| crystal | case | theory | remark | mean Si ECoN | average Si bond length [angstrom] | average Bader charge of Si [e] | mean per-bond change in bond vector at large distances from the dopants [angstrom] |
|---|---|---|---|---|---|---|---|
| free-standing (111) slab of polar orthorhombic (Pca21) HfO₂ with 6 cation layers | polar axis c, with 1 × (OH⁻ added on the positive face and H⁺ added on the negative face), doped with 1 Si for Hf per 45 Å² cell, dopants in the middle layers | r2SCAN+rVV10 | not checked against measurements | 4.9 | 1.789 | 3.20 | 0.02 |